Computed values

crystal & space group & system & functional & remark & result \\
\hline
monoclinic HfO2 & P21/c & H_i, charge +1, no free-carrier scattering, 1e20 defects/cm³, averaged over directions & PBEsol (partly with r2SCAN force constants) + T-matrix and Boltzmann transport & the same calculation in r2SCAN missed its lab check on dopants that give free carriers; the defect's scattering is probably a little low; the host's anharmonic force constants fit less well than usual & lattice thermal conductivity at 200 K 20.3 W/(m K); lattice thermal conductivity at 400 K 9.20 W/(m K); lattice thermal conductivity at 600 K 6.17 W/(m K) \\
reaction Ru(EtCp)(dmpd)* → Ru(cyclo[C(CHCH3)CHCHCHCH])(dmpd)* + H* on Ru(0001) precovered with 10.1 H per nm² & - & 1.59 nm² cell, dmpd: 2,4-dimethylpentadienyl & RPBE//rev-vdW-DF2 & the search may have missed a lower arrangement of the layer; any barrier to entering the layer is left out & energy of the transition state relative to the gas-phase reactant 1.63 eV \\
gaseous HfCpMe3 & - & - & PBE0-D3(BJ) & - & dipole moment 1.33 D; HOMO energy -7.08 eV; theoretical HOMO-LUMO gap 6.47 eV; zero-point energy 489.0 kJ/mol; standard entropy at 298 K 463 J/(mol K); harmonic wavenumber of the strongest infrared band 825 cm-1 \\
pristine W(110) & - & reaction Mo(PhEt)2 → C16H19Mo* + H* (by C-H scission; Mo(PhEt)2 = bis(ethylbenzene)molybdenum) at a full inhibitor layer of (dimethylamino)trimethylsilane (bound by SiMe3(NMe2) → SiC5H14N* + ½ H2; 2.0 per nm²), less one molecule per cell,, 1.48 nm² cell & r2SCAN+rVV10 & - & reacting C-H distance at the transition state 1.45 Å; reacting H-W distance at the transition state 2.04 Å; reacting C-W distance at the transition state 2.30 Å \\
a-InGaZnO (In:Ga:Zn = 10:1:1) & - & In atom (with a share of the trapped electrons; neighbours O at 2.08, 2.11 and 2.17 Å; nearest metal In at 2.69 Å; 2.64 Å from the defect) at an O vacancy holding one H (charge -1; as H on metal; the missing O was bonded to 3 In; nearest metals In at 2.1 Å, In at 2.2 Å, In at 2.3 Å, In at 2.6 Å and In at 3.6 Å) & r2SCAN & a learned potential made the glass; it may ionize in a larger cell; metals trap two of the electrons, and in HSE06 such forms are almost never as stable as charge +1 & gain of s electrons in the atom's sphere (relative to the same atom without the defect) 0.14 \\
slab of GaN(0001) passivated with NH2 on ¾ of its uppermost Ga atoms and NH3 on the remaining ¼ & - & etch step *Ga + *NH2 + HF(g) → *Ga-F + NH3(g) (HF turning NH2 into NH3), 1.05 nm² cell & r2SCAN+rVV10 & the polar slab has an unscreened field; the saddle covers only a later part of the step & Ga-F distance at the transition state (a bond that the reaction forms) 2.73 Å; N-H distance at the transition state (a bond that the reaction forms) 1.04 Å; F-H distance at the transition state (a bond that the reaction breaks) 1.51 Å; N-Ga distance at the transition state (a bond that the reaction breaks) 1.99 Å; lower bound on the transition state's imaginary frequency 163 cm-1 \\
gas-phase dissociation Al(EtCp) → Al + EtCp & - & - & ωB97M-V//ωB97X-D3(BJ) & not checked against measurements & bond dissociation energy at 0 K 4.02 eV \\
EtCOOH adsorbed on TiN(111), with a full layer of O in the places of the next N, and H on one O in three & - & coverage 1.08 per nm², intact & r2SCAN+rVV10 & not checked against measurements; an idealized termination & adsorption energy (negative if bound) -1.05 eV \\
cassiterite (SnO2) & - & Va_Sn, charge -1, spin 1/2, about C1 symmetry, nucleus: O with 1 O at 1.31 Å and 1 Sn at 2.39 Å, part of the defect and with the most spin & DD-PBE0 on HSE06 geometries & the state is in doubt & isotropic ¹⁷O hyperfine coupling a -56.9 MHz; axial ¹⁷O hyperfine coupling b (A∥ = a + 2b) -105 MHz; quadrupole coupling eQVzz/h of ¹⁷O 16.5 MHz; net spin on the atom (in its Voronoi cell) 0.605 electrons \\
amorphous InGaZnO4 of low density (5.53 g/cm³) & - & Ga atom (bonded to 4 O; 3.00 Å from the defect) at an O vacancy holding one H (charge -1; as H on metal; the missing O was bonded to 2 In and 1 Zn; nearest metals Zn at 1.7 Å, In at 1.7 Å, In at 2.3 Å, Zn at 3.2 Å and In at 3.3 Å) & LAK on r2SCAN geometries & such values missed their lab check; a learned potential made the glass; metals trap two of the electrons, and in HSE06 such forms are almost never as stable as charge +1 & quadrupole coupling C_Q of ⁷¹Ga 21.0 MHz \\
gaseous NiBr(NH2) & - & name: amidobromonickel & CCSD(T)//ωB97X-D3(BJ) & not checked against measurements; a ground state's spin is unsure & adiabatic ionization energy 9.46 eV \\
hydroxyl-covered wurtzite ZnO(0001) (bridging OH coverage 5.6 nm⁻²) & - & reaction O-H* + RuO4 → O-RuO3(OH)*, 1.08 nm² cell, gas at 10 Pa & transition-state theory on r2SCAN+rVV10 & this method missed its lab check on sticking probabilities; a higher saddle may lie on the way; includes a rearrangement of the surface; the path was followed in a higher electronic state; the polar slab has an unscreened field & Arrhenius activation energy of the reaction from the adsorbed state (250 °C) 0.13 eV; log10 of the prefactor of the reaction from the adsorbed state in s⁻¹ (250 °C) 12.8; log10 of the rate constant of the reaction from the adsorbed state in s⁻¹ (250 °C) 11.5; log10 of the forward rate per site in s⁻¹, ignoring the reverse reaction (250 °C) 4.3 \\
a 4-layer stack of WSe2 in AbA BcB CbC BcB stacking & - & sites lettered from the bottom, anions in capitals & r2SCAN+rVV10 & not checked against measurements & share of the conduction band minimum on layer 1 from the bottom 14 %; share of the conduction band minimum on layer 2 from the bottom 32 %; share of the conduction band minimum on layer 3 from the bottom 38 %; share of the conduction band minimum on layer 4 from the bottom 16 % \\
near-interface regular Si-Si bond in Si4O5N2 on Si(001) & - & 1.0 Å into the Si from interface 1, total charge 0, reaction: among the atoms of Si-Si + HCl, a step that breaks Si-Si and Cl-H and forms Si-H, Si-Cl and Si-H & r2SCAN+rVV10 + transition-state theory with a kT/h prefactor & one path at one site in one model; a more direct path may be much lower; not checked against measurements & log10 of the zero-point-corrected forward rate per second (at 125 °C) 1.1; log10 of the zero-point-corrected forward rate per second (at 400 °C) 6.1; log10 of the zero-point-corrected reverse rate per second (at 125 °C) 3.6; log10 of the zero-point-corrected reverse rate per second (at 400 °C) 7.7 \\
V2AlC & P63/mmc & H bound to the V vacancy, H next to 3 V, one Al atom moved from its own site to a site of V & r2SCAN & rough, from a coarse k-mesh & relaxation volume 0.4 Å³ \\
reaction cyclo[CH2CH2CH2CH2CH2]* → cyclo[CH2CH2CH2CH2CH]* + H* on N-terminated ε-TaN(10-11) & - & - & RPBE//rev-vdW-DF2 & not checked against measurements & reaction energy (each species adsorbed separately) -0.56 eV \\
(101) face of alpha-cristobalite SiO2 carrying 4.9 hydroxyls per square nanometre as single silanols & - & C atom (bonded to 3 H and C; 2.3 Å above the adsorbate-free surface's top heavy atom) of intact adsorbed InEt3, coverage 0.61 per nm² & HSE06 ΔSCF on r2SCAN+rVV10 geometries & not checked against measurements & core-level C 1s binding-energy shift (relative to C bonded to 3 H and C in gaseous InEt3) -0.28 eV \\
gaseous CuO2 & - & name: copper dioxide & ωB97M-V//ωB97X-D3(BJ) & - & O 2p share of the extra electron's orbital in the relaxed anion 93 %; share of the extra electron's orbital in the relaxed anion that lies outside the free atoms' occupied shells 4 %; root-mean-square radius of the extra electron's orbital in the relaxed anion 1.4 Å \\
Br⁻ formation from gas-phase ReBr3⁻ by neutral loss of ReBr2 & - & - & ωB97M-V//ωB97X-D3(BJ) & not checked against measurements & dissociation energy at 0 K 2.13 eV \\
fluorinated bixbyite In2O3(111) surface (10.1 F/nm²) & - & surface F atom (bonded to 3 In; 1.2 Å below the surface's top heavy atom; one of 4 alike) & r2SCAN ΔSCF on r2SCAN+rVV10 geometries & its lab check passed, but had no case like this; one of several forms of this termination & core-level F 1s binding energy (from the vacuum level, calibrated to one measured line) 691.32 eV \\
ScRhSi2 & Pnma & r2SCAN structure, axes b < a < c & HSE06 & - & product ρλ of resistivity and mean free path (constant mean free path, along a) 44.0 ×10⁻¹⁶ Ω m²; product ρλ of resistivity and mean free path (constant mean free path, along b) 22.8 ×10⁻¹⁶ Ω m²; product ρλ of resistivity and mean free path (constant mean free path, along c) 136 ×10⁻¹⁶ Ω m²; product ρλ of resistivity and mean free path (constant mean free path, from the conductivity's mean over directions) 40.6 ×10⁻¹⁶ Ω m² \\
clean RuAl(110) surface & - & Si atom (in ClSi; bonded to Cl, and to 2 Ru of the surface) of reacted SiH2Cl2 (split into ClSi (on Ru), 2 × H (on Ru) and Cl (on Al and Ru)), coverage 1.00 per nm² & PBEsol ΔSCF on r2SCAN+rVV10 geometries & its lab check passed, but had no case like this; other products may be lower & core-level Si 2p3/2 binding energy (from the Fermi level, calibrated to one measured line) 99.90 eV \\
gas-phase dissociative electron attachment e⁻ + CuCl(vtms) → Cu(vtms)⁻ (as loosely held pieces) + Cl & - & vtms: vinyltrimethylsilane & PBE0-D3(BJ)//ωB97X-D3(BJ) & not checked against measurements & thermochemical threshold energy at 0 K 4.13 eV \\
pristine Cu(111) & - & reaction SiH4 → SiH3* + H*, 0.88 nm² cell & rev-vdW-DF2//r2SCAN+rVV10 & not checked against measurements & reaction energy (from the separated reactants to the adsorbed products) -0.70 eV \\